Calculated properties

[r2SCAN+rVV10 shifted to the HSE06 gap] RbHgAuSe2 (P2/c): refractive index at 589 nm (at 26° from a) = 2.63, refractive index at 589 nm (along b) = 2.70, refractive index at 589 nm (at 44° from c) = 2.88